Compound & System & Method & Remark & Result \\
\hline
CH$_{3}$CH$_{2}$CH$_{2}$CH$_{3}$(ads) on TiSi(210) (Si-term., b < c < a) & - & rev-vdW-DF2 & - & zero-point energy change on adsorption 0.01 eV; net Bader charge on the adsorbate -0.07 e; work function change on adsorption (one adsorbate per 0.97 nm²) -0.45 eV; highest harmonic wavenumber of the adsorbate 3012 cm-1 \\
amorphous form of InGaZnO$_{4}$ & Zn atom (bonded to 4 O; 2.46 Å from the defect) at interstitial H (charge +1; as a hydroxyl; nearest metals Zn at 2.3 Å, Zn at 2.5 Å, In at 2.5 Å, In at 2.6 Å and In at 2.8 Å) & r2SCAN & not checked against measurements; a learned potential made the glass; without the cell's charged background, about 0.2 eV higher per unit of positive charge; with the core hole its sign may differ & initial-state Zn 1s binding-energy shift (relative to its element's mean in the defect-free film) -0.08 eV; initial-state Zn 1s binding-energy shift (relative to the same atom without the defect) 0.20 eV \\